First-principles data

B2GP-PLYP-D3(BJ)//ωB97X-D3(BJ) predicts that Cl⁻ formation from gaseous ClCO by electron-induced ion-pair dissociation, leaving CO⁺ (remark: not checked against measurements) has a thermodynamic threshold (T = 0 K) of 10.83 eV.
ωB97M-V//ωB97X-D3(BJ) predicts that the gas-phase dissociative ionization e⁻ + AlCl2(StBu) → AlCl(StBu) + Cl⁺ + 2 e⁻ (remark: not checked against measurements) has a thermodynamic threshold (T = 0 K) of 18.06 eV.
B2GP-PLYP-D3(BJ)//ωB97X-D3(BJ) gives e + TaCl4(OAc) → Cl + TaCl3(OAc)+ + 2e (dissociative ionization, gas phase) (remark: not checked against measurements) a thermodynamic threshold (T = 0 K) of 10.58 eV.
r2SCAN-D4//ωB97X-D3(BJ) predicts that the gas-phase dissociative electron attachment e⁻ + GaMe(NH3) → Ga(NH3) + CH3⁻ (remark: not checked against measurements) has a thermodynamic threshold (T = 0 K) of 2.56 eV.
CCSD(T)//ωB97X-D3(BJ) predicts that the reaction InCl3(NH3)(g) + e⁻ → InCl2(NH3)(g) + Cl⁻(g) (remark: not checked against measurements) has a thermodynamic threshold (T = 0 K) of 0.50 eV.
ωB97M-V//ωB97X-D3(BJ) predicts that the gas-phase dissociative electron attachment e⁻ + ZnEt2(NMe3) → ZnEt(NMe3) + C2H5⁻ (remark: not checked against measurements) has a thermodynamic threshold (T = 0 K) of 3.16 eV.
ωB97M-V//ωB97X-D3(BJ) gives e + AsFBr2 → Br + AsFBr+ + 2e (dissociative ionization, gas phase) (remark: not checked against measurements) a thermodynamic threshold (T = 0 K) of 11.26 eV.
PBE0-D3(BJ)//ωB97X-D3(BJ) gives the gas-phase dissociative ionization e⁻ + AlCl2(OMe) → AlCl2⁺ + OCH3 + 2 e⁻ (remark: not checked against measurements) a thermodynamic threshold (T = 0 K) of 12.47 eV.